DFT results

formula; system; method; remark; X-ray absorption cross-section σ at O K-edge peak 1 of 3 [Mb]; oxygen K-edge photoabsorption cross section at peak 2 of 3 [Mb]; O K-edge XANES peak cross-section (peak 3 of 3) [Mb]
amorphous InGaZnO4; O atom (neighbours Ga at 1.82 Å (which has 4 O), Zn at 1.95 Å (4 O), Zn at 1.98 Å (4 O), In at 2.48 Å (5 O)), defect-free, quenched sample 4, 1 eV broadening, energy scale calibrated to ZnO's measured peak; LAK with a full core hole on r2SCAN geometries; "not checked against measurements; a learned potential made the glass"; 1.00; 0.75; 0.58